F-covered Mo(100) at a coverage of 20.2 F atoms/nm², starting from the clean surface (0.79 nm² cell) was studied in r2SCAN+rVV10 (remark: a rebuilt layer, which a real surface needn't reach; r2SCAN+rVV10's magnetism here may be an artefact), where its mean net atomic charge (Bader) of added F with 2 Mo neighbors equals -0.66 e and its mean F-Mo bond distance for added F coordinated to 2 Mo equals 2.075 Å.
Within r2SCAN with half a core hole, an O atom (neighbours Zn at 1.92 Å (which has 4 O), In at 2.00 Å (4 O), In at 2.08 Å (5 O); 2.39 Å from the defect) at an O vacancy (charge +2; the missing O was bonded to 3 In; nearest metals In at 2.4 Å, In at 2.6 Å, In at 2.9 Å, Zn at 3.1 Å and In at 4.0 Å) in low-density non-crystalline InGaZnO4 (mass density 4.75 g/cm³) (remark: such values missed their lab check; a learned potential made the glass) is found to have an O K-edge absorption onset shift relative to the same atom without the defect of -0.54 eV and a centre-of-gravity shift of the O K-edge absorption spectrum with respect to the same atom in the defect-free cell of -0.35 eV.
B on Si's site in α-quartz SiO2 (P3221) (charge -1, C2 symmetry, local vibrational mode: the highest of 2, in a phonon gap) was studied in RPBE at r2SCAN's lattice (remark: its lab check passed, but had no case like this; may lie within the host's longitudinal optical band), where its wave number within the harmonic approximation equals 884 cm-1.
The reaction O-H* + SiH3Cl → O-SiH2Cl* + H2 on amorphous Al2O3 film surface with an areal OH density of 7.2/nm² (1.11 nm² cell) was studied in r2SCAN+rVV10 (remark: not checked against measurements; one patch of a glass that a learned potential made; other bonds change too; the slab has a lower form), where its reaction energy from the separated reactants to the adsorbed products equals -1.27 eV, its reaction energy to the fully separated products, referenced to the separated reactants equals -1.18 eV and its desorption energy E_des of the gas-phase product equals 0.09 eV.
The reaction Ru(tmm)(CO)3 → C7H5O3Ru* + H* (by C-H scission, on the surface's metal atoms; Ru(tmm)(CO)3 = tricarbonyl(trimethylenemethane)ruthenium) on O-precovered Ru(0001) (θ = 0.25 ML, hcp hollows, 2×2 structure) (1.01 nm² cell) was studied in r2SCAN+rVV10, where its Bader partial charge on the reacting Ru atom in the transition-state structure equals 0.19 e, its Bader partial charge on the reacting C atom in the transition-state structure equals -0.22 e and its Bader partial charge on the reacting H atom in the transition-state structure equals -0.08 e.
Within r2SCAN+rVV10, polar orthorhombic (Pca21) Hf0.5Zr0.5O2 with La on 6.25% of the cation sites, Ge on 3.12% of the cation sites and compensating vacancies on 1.56% of the O sites (stress-free, one quasi-random Zr15Hf14La2GeO63 cell) (remark: not checked against measurements) is found to have a calculated bandgap (counting any defect levels) of 3.76 eV.
Within HSE06 hybrid DFT, Al0.75Sc0.25N in the wurtzite structure with 2.08% of its cations and 2.08% of its nitrogen atoms removed to form compensating vacancies (stress-free, one quasi-random Al35Sc12N47 cell) is found to have a longitudinal wave velocity along the c axis at constant electric displacement of 8.90 km/s.
the formation of the SbO⁺/OH⁻ ion pair in electron collisions with free SbO(OH) molecules was studied in ωB97M-V//ωB97X-D3(BJ) (remark: not checked against measurements), where its thermochemical reaction threshold ΔE(0 K) equals 10.09 eV.
Within DFT (PBEsol), wurtzite AlN with Mg on 4.17% of the cation sites and Zr on 4.17% of the cation sites (stress-free, one quasi-random Al44Mg2Zr2N48 cell, uniform polarization reversal through the layered hexagonal structure) (remark: the same calculation in r2SCAN+rVV10 missed its lab check; real films switch at far lower fields) is found to have an E_c (intrinsic, max. path slope, forward) of 22.7 MV/cm and an intrinsic E_c from the steepest slope of the path (backward) of 22.6 MV/cm.
A C atom (bonded to H, C and N; the higher in binding energy of 2 such) of gaseous imidazole (isolated molecule) was studied in r2SCAN ΔSCF on r2SCAN+rVV10 geometries, where its carbon 1s ionisation energy referred to the vacuum level and calibrated against one measured line equals 291.27 eV, its E_B(C 1s) − E_B(C 1s of C bonded to 4 H in gas-phase CH4) equals 0.43 eV, its C 1s initial-state shift vs. C bound to 4 H in CH4(g) equals 1.44 eV and its electronic relaxation part of the carbon 1s XPS shift, referenced to C attached to 4 H in CH4 vapour equals -1.01 eV.
A Hf atom (bonded to 4 N, and to 2 O of the surface) of intact adsorbed Hf(NMe2)4 on surface-hydroxylated m-HfO2(-111) (2.3 OH_t and 2.3 OH_br per nm²) (coverage 0.76 per nm²) was studied in PBEsol ΔSCF on r2SCAN+rVV10 geometries (remark: not checked against measurements; at best metastable, as a reacted form is lower; less sure for a transition metal in a compound), where its Hf 4f7/2 CLS (reference: Hf bonded to 4 N in gas-phase TDMAHf) equals 0.67 eV.
Within r2SCAN meta-GGA, Mg solute at the Σ9 (221)[1-10] STGB in fcc Cu (substituting for Cu, 1.3 solute atoms per nm²) is found to have a nearest-neighbour Mg–Cu spacing (minimum) of 2.42 Å, a QTAIM (Bader) atomic charge of the Mg solute of 1.59 e and a change in grain boundary normal expansion with respect to the clean boundary of 0.03 Å.
An In atom (bonded to 6 O; 3.86 Å from the defect) at interstitial H (charge -1; as a hydroxyl; nearest metals Zn at 2.3 Å, Zn at 2.3 Å, Zn at 2.4 Å, Zn at 2.5 Å and Zn at 2.7 Å) in amorphous In-Zn-O with In:Zn = 1:3 was studied in LAK on r2SCAN geometries (remark: such values missed their lab check, which had only other elements; a learned potential made the glass; it may ionize in a larger cell; metals trap two of the electrons, and in HSE06 such forms are almost never as stable as charge +1; includes a lasting rearrangement of the glass), where its ¹¹⁵In NMR quadrupolar coupling parameter C_Q equals 60 MHz.
Within r2SCAN+rVV10//rev-vdW-DF2, the reaction CH3NH2* → CH2NH2* + H* on Al/Ni-terminated NiAl(110) (remark: not checked against measurements) is found to have a reaction energy at infinite separation of the adsorbed species of 0.49 eV.
Substitutional Mn (MnSi) in Si (net spin 3 μB at charge 0 and 4 μB at charge -1) was studied in r2SCAN meta-GGA (remark: may be a broken-symmetry spin state; such values missed their lab check), where its relaxation energy in charge state 0, from the equilibrium geometry of charge state -1 equals 0.07 eV, its Huang–Rhys factor for lattice relaxation after the charge-state change -1 → 0, evaluated in charge state 0 equals 3.7, its effective vibrational quantum ħΩ at charge 0 along the generalized coordinate Q between charge states 0 and -1 equals 18 meV, its relaxation energy in charge state -1, from the equilibrium geometry of charge state 0 equals 0.08 eV, its Huang–Rhys factor for lattice relaxation after the charge-state change 0 → -1, evaluated in charge state -1 equals 4.2 and its effective vibrational quantum ħΩ at charge -1 along the generalized coordinate Q between charge states 0 and -1 equals 19 meV.
Within transition-state theory on rev-vdW-DF2//r2SCAN+rVV10, the reaction O-H* + MoCl5 → O-MoCl4* + HCl at a full inhibitor layer of acetylacetone (enol) (bound by Hacac + OH* → C5H7O2* + H2O; 3.0 per nm²) on hydroxylated (-111) surface of monoclinic ZrO2, with 4.5 bridging OH groups per nm² (1.33 nm² cell, gas at 10 Pa) (remark: not checked against measurements; an unconfirmed saddle; the adsorbed precursor is ionized, so this holds only at about one per cell; with estimated vibrations) is found to have a lg(r_net / s⁻¹) per site, competing pathways excluded, T = 250 °C of -15.7, a lg(r_net / s⁻¹) per site, competing pathways excluded, T = 400 °C of -12.3 and a lg(r_net / s⁻¹) per site, competing pathways excluded, T = 550 °C of -10.1.
Within harmonic transition-state theory on optB88-vdW//rev-vdW-DF2, the reaction SiH3CH2CHCH2* → SiH2CH2CHCH2* + H* on Si-terminated IrSi(011) (axes b < a < c) (remark: the same calculation in rev-vdW-DF2 missed its lab check on barriers; a pose with a barely broken bond is lower; it probably has a faster way to split) is found to have a base-10 logarithm of the forward reaction rate constant in s⁻¹ at 200 °C of 7.7, a base-10 logarithm of the forward reaction rate constant in s⁻¹ at 300 °C of 8.4 and a base-10 logarithm of the forward reaction rate constant in s⁻¹ at 400 °C of 8.9.
the activated complex of the gas-phase reaction in which SiH4 silylates RuCl2(CO)3 to yield Ru(SiH3)Cl(CO)3 and HCl (singlet path) was studied in ωB97X-D3(BJ), where its incipient H–Cl bond distance equals 1.60 Å and its Mayer bond order of the forming H-Cl bond equals 0.41.
the gas-phase reaction HfF4(SMe2) → HfF4 + Me2S was studied in CCSD(T)//PBE0-D3(BJ) (remark: not checked against measurements), where its BDE at 298 K equals 72.3 kJ mol⁻¹.
Within r2SCAN+rVV10//rev-vdW-DF2, the reaction SiI3N(CH3)2* → N(CH3)2* + SiI3* on Si-terminated NbSi2(10-12) (remark: not checked against measurements) is found to have a reaction energy at infinite separation of the adsorbed species of -1.29 eV.
The reaction ZrCl2* + 2 F* → Zr vacancy + ZrF2Cl2(g) at a top Zr atom (originally bonded to 6 F) on (100)-oriented β-ZrF4 surface (1.54 nm² cell) was studied in HSE06-D3(BJ)//r2SCAN+rVV10 (remark: not checked against measurements), where its E_des of the etch product equals 2.96 eV.
Within ωB97X-D3(BJ), gaseous [(GaBr3)2]⁺ (doublet, cation of: gallium tribromide dimer) is found to have a Hirshfeld (stockholder) charge of each Ga atom of 0.37 e, a lowest Hirshfeld (stockholder) charge at any one bromine centre of -0.05 e, a highest Hirshfeld charge on any Br atom of 0.11 e, a Hirshfeld ρ_s per Ga atom of 0.01, a lowest Hirshfeld spin population on a single Br atom of 0.00 and a maximum Hirshfeld spin population on a single Br atom of 0.48.
Li2Ga (Cmcm) (r2SCAN structure, axes c < a < b) was studied in r2SCAN + SOC + Boltzmann transport with a constant mean free path (remark: the same calculation in r2SCAN missed its lab check), where its Hall carrier density at 295 K from the absolute value of the average Hall coefficient equals 4.71 ×10²² cm⁻³ and its Hall mobility at 295 K normalized to a 1 nm mean free path equals 0.843 cm2/V·s.
Within RPBE//r2SCAN+rVV10, the reaction SiHCl(g) → SiHCl* (addition to dangling bonds; the Si atom bridges the two sites) at an atom of a step's edge and a top atom bonded to it (bare Si and bare C) on stepped 4H-SiC(000-1) surface with bilayer steps, H-terminated except at the reaction site (2.62 nm² cell) (remark: not checked against measurements; other bonds change too) is found to have a reaction energy with the separated reactants as the zero of energy, to the product of -2.15 eV.